First-principles data

Task: estimate the PBE0-D3(BJ)//ωB97X-D3(BJ) result for the exchange reaction HfH₂(CH₃O)₂(g) + BH₃(g) → HfH₃(CH₃O)(g) + BH₂OCH₃(g) (remark: not checked against measurements).
Answer: reaction enthalpy at 298 K 46.2 kJ/mol

Task: estimate the ωB97M-V//ωB97X-D3(BJ) result for the gas-phase protolysis WO(NH2)2F2 + NH3 → WO(NH2)3F + HF (remark: this method missed its lab check on transition metals' reaction enthalpies).
Answer: reaction enthalpy at 298 K 43.3 kJ/mol, Gibbs energy of reaction at 100 °C and 1 bar 49.3 kJ/mol, Gibbs energy of reaction at 200 °C and 1 bar 50.5 kJ/mol, Gibbs energy of reaction at 300 °C and 1 bar 51.4 kJ/mol and Gibbs energy of reaction at 400 °C and 1 bar 52.1 kJ/mol

Q: What does CCSD(T)//ωB97X-D3(BJ) give for the gas-phase protolysis ReF6 + CH3OH → Re(CH3O)F5 + HF (remark: the same calculation in ωB97M-V missed its lab check on transition metals' reaction enthalpies; strong spin-orbit coupling is left out)?
A: The reaction enthalpy at 298 K is -63.6 kJ/mol.

Task: estimate the PBE0-D3(BJ)//ωB97X-D3(BJ) result for the exchange reaction HfH₂I₂(g) + AlH₃(g) → HfH₃I(g) + AlH₂I(g) (remark: not checked against measurements).
Answer: reaction enthalpy at 298 K 50.5 kJ/mol

Q: What does PW6B95-D3(BJ)//ωB97X-D3(BJ) give for the protonolysis reaction MoO₂(OH)Br(g) + H₂O(g) → MoO₂(OH)₂(g) + HBr(g) (remark: the same calculation in ωB97M-V missed its lab check on transition metals' reaction enthalpies)?
A: The reaction enthalpy at 298 K is 31.6 kJ/mol.

Task: estimate the PBE0-D3(BJ)//ωB97X-D3(BJ) result for the gas-phase abstraction reaction of Br atoms with Al(CH₃)₂Cl to give Al(CH₂)(CH₃)Cl and HBr.
Answer: reaction enthalpy at 298 K 44.8 kJ/mol

Q: What does CCSD(T)//ωB97X-D3(BJ) give for the protonolysis reaction Si(CH₃)₄(g) + HI(g) → SiI(CH₃)₃(g) + CH₄(g)?
A: The reaction enthalpy at 298 K is -99.1 kJ/mol.

Q: What does ωB97M-V//ωB97X-D3(BJ) give for the protolytic ligand substitution of TaI₅(g) with HN(CH₃)₂(g) that produces Ta(N(CH₃)₂)I4(g) and releases HI(g) (remark: this method missed its lab check on transition metals' reaction enthalpies)?
A: The reaction enthalpy at 298 K is -22.9 kJ/mol, the Gibbs energy of reaction at 100 °C and 1 bar is -20.4 kJ/mol, the Gibbs energy of reaction at 200 °C and 1 bar is -19.8 kJ/mol, the Gibbs energy of reaction at 300 °C and 1 bar is -19.4 kJ/mol and the Gibbs energy of reaction at 400 °C and 1 bar is -19.0 kJ/mol.

Task: estimate the PBE0-D3(BJ)//ωB97X-D3(BJ) result for the gas-phase ligand exchange Pt(CH3)3Cp + Zn(C2H5)2 → Pt(C2H5)(CH3)2Cp + Zn(C2H5)(CH3) (remark: not checked against measurements).
Answer: reaction enthalpy at 298 K -21.3 kJ/mol

Q: What does PBE0-D3(BJ)//ωB97X-D3(BJ) give for the protonolysis reaction Ti(OH)₂F₂(g) + H₂O(g) → Ti(OH)₃F(g) + HF(g) (remark: the same calculation in ωB97M-V missed its lab check on transition metals' reaction enthalpies)?
A: The reaction enthalpy at 298 K is 45.3 kJ/mol.

Task: estimate the ωB97M-V//ωB97X-D3(BJ) result for the gas-phase reaction CpIn + HCl → InCl + C5H6.
Answer: reaction enthalpy at 298 K -29.0 kJ/mol, Gibbs energy of reaction at 100 °C and 1 bar -37.7 kJ/mol, Gibbs energy of reaction at 200 °C and 1 bar -39.7 kJ/mol, Gibbs energy of reaction at 300 °C and 1 bar -41.6 kJ/mol and Gibbs energy of reaction at 400 °C and 1 bar -43.4 kJ/mol

Task: estimate the PBE0-D3(BJ)//ωB97X-D3(BJ) result for the protonolysis reaction Ir(OH)₃F₃(g) + H₂O(g) → Ir(OH)₄F₂(g) + HF(g) (remark: the same calculation in ωB97M-V missed its lab check on transition metals' reaction enthalpies; strong spin-orbit coupling is left out).
Answer: reaction enthalpy at 298 K 0.0 kJ/mol

Task: estimate the CCSD(T)//ωB97X-D3(BJ) result for NiCl₂(g) + (CH₃)₂NNH₂(g) → Ni(CH₃N(CH₃)NH)Cl(g) + HCl(g) (remark: the same calculation in ωB97M-V missed its lab check on transition metals' reaction enthalpies; a large T1 diagnostic; a ground state's spin is unsure).
Answer: reaction enthalpy at 298 K 28.3 kJ/mol

Q: What does PBE0-D3(BJ)//ωB97X-D3(BJ) give for the gas-phase protolysis Sb(N(CH₃)₂)3 + HCOOH → Sb(N(CH₃)₂)2(HCOO) + HN(CH₃)₂?
A: The reaction enthalpy at 298 K is -47.3 kJ/mol.

Q: What does PBE0-D3(BJ)//ωB97X-D3(BJ) give for the gas-phase activation of N₂H₄ by Ru(tmm)(CO)₂ leading to the oxidative addition product Ru(NH₂)₂(tmm)(CO)₂ (tmm: trimethylenemethane) (remark: the same calculation in ωB97M-V missed its lab check on transition metals' reaction enthalpies; a species has a lower, rearranged form; the path may end in a higher isomer of the product)?
A: The reaction enthalpy at 298 K is 36.9 kJ/mol.

Q: What does PBE0-D3(BJ)//ωB97X-D3(BJ) give for the gas-phase oxygen atom transfer reaction IrH(PF₃)₃ + N₂O → IrH(O)(PF₃)₃ + N₂ (remark: the same calculation in ωB97M-V missed its lab check on transition metals' reaction enthalpies; a species has a lower, rearranged form; strong spin-orbit coupling is left out; a species is a high-lying triplet, not what would really form)?
A: The reaction enthalpy at 298 K is -4.4 kJ/mol.

Q: What does r²SCAN-D4//ωB97X-D3(BJ) give for the gas-phase protolysis SiH2I2 + (CH3)3CNH2 → SiH2INHC(CH3)3 + HI?
A: The reaction enthalpy at 298 K is 10.3 kJ/mol.

Q: What does r²SCAN-D4//ωB97X-D3(BJ) give for the exchange reaction SiF₃CH₂CH₃(g) + Zn(C₂H₅)₂(g) → SiF₂(CH₂CH₃)₂(g) + Zn(C₂H₅)F(g) (remark: not checked against measurements)?
A: The reaction enthalpy at 298 K is 32.6 kJ/mol.

Task: estimate the r²SCAN-D4//ωB97X-D3(BJ) result for RhCl(CO)₂ + GeH₂ → Rh(GeH₂Cl)(CO)₂ (insertion, gas phase) (remark: the same calculation in ωB97M-V missed its lab check on transition metals' reaction enthalpies; the bond is only partly broken in the product).
Answer: reaction enthalpy at 298 K -257.1 kJ/mol

Task: estimate the PBE0-D3(BJ)//ωB97X-D3(BJ) result for the gas-phase ligand exchange CuI + Al(N(CH3)2)3 → Cu(N(CH3)2) + Al(N(CH3)2)2I (remark: not checked against measurements).
Answer: reaction enthalpy at 298 K 116.6 kJ/mol

Q: What does CCSD(T)//ωB97X-D3(BJ) give for the oxidative addition Pt(CH₃)₂(CO)₂(g) + H₂O(g) → PtH(CH₃)₂(OH)(CO)₂(g) (remark: the same calculation in ωB97M-V missed its lab check on transition metals' reaction enthalpies; the path may end in a higher isomer of the product)?
A: The reaction enthalpy at 298 K is 126.2 kJ/mol.

Task: estimate the r²SCAN-D4//ωB97X-D3(BJ) result for the protonolysis reaction SiHI₂CH₃(g) + HI(g) → SiHI₃(g) + CH₄(g).
Answer: reaction enthalpy at 298 K -66.2 kJ/mol

Q: What does PW6B95-D3(BJ)//ωB97X-D3(BJ) give for the gas-phase protolysis ReCl5 + HN(CH3)2 → Re(N(CH3)2)Cl4 + HCl (remark: the same calculation in ωB97M-V missed its lab check on transition metals' reaction enthalpies; strong spin-orbit coupling is left out)?
A: The reaction enthalpy at 298 K is -56.6 kJ/mol.

Q: What does PBE0-D3(BJ)//ωB97X-D3(BJ) give for the gas-phase ligand exchange RhF6 + SiH(CH3)3 → RhHF5 + SiF(CH3)3 (remark: not checked against measurements; a species has a lower, rearranged form)?
A: The reaction enthalpy at 298 K is -205.0 kJ/mol.